* 2H-phase WSe2 (P63/mmc) with 3.12% Ta-for-W substitution (dopant concentration 5.0×10²⁰ cm⁻³), bulk layered crystal, periodic array of neutral dopants, at the undoped r2SCAN+rVV10 lattice, site symmetry -6m2: r²SCAN+rVV10 (remark: not checked against measurements) avg. NN bond length at the Ta atom 2.565 Å, off-site displacement of the tantalum atom 0.00 Å, mean undoped-host bond length at the substitution site 2.533 Å
* heavily doped InGaZnO4 (R3m) in which 1.4×10²¹ tantalum atoms per cm³ replace 11.1% of the indium atoms, crystal with Ga and Zn in separate layers, periodic array of neutral dopants, at the undoped r2SCAN lattice, site symmetry m: DFT (r2SCAN) (remark: not checked against measurements; the cell's shape limits the site symmetry) avg. NN bond length at the Ta atom 2.023 Å, shortest Ta nearest-neighbor distance 1.999 Å, longest first-neighbour distance around the tantalum atom 2.052 Å, off-site displacement of the tantalum atom 0.04 Å, mean undoped-host bond length at the substitution site 2.188 Å
* 2H-MoTe2 (P63/mmc) with 12.5% of the Mo atoms replaced by Ta (1.6×10²¹ cm⁻³), bulk layered crystal, periodic array of neutral dopants, at the undoped r2SCAN+rVV10 lattice, site symmetry -6m2: r²SCAN+rVV10 (remark: not checked against measurements) avg. NN bond length at the Ta atom 2.755 Å, off-site displacement of the tantalum atom 0.00 Å, mean undoped-host bond length at the substitution site 2.722 Å
* 2H-phase WSe2 (P63/mmc) with 4.17% Ta-for-W substitution (dopant concentration 6.7×10²⁰ cm⁻³), bulk layered crystal, periodic array of neutral dopants, at the undoped r2SCAN+rVV10 lattice, site symmetry -6m2: r²SCAN+rVV10 (remark: not checked against measurements) avg. NN bond length at the Ta atom 2.565 Å, off-site displacement of the tantalum atom 0.00 Å, mean undoped-host bond length at the substitution site 2.533 Å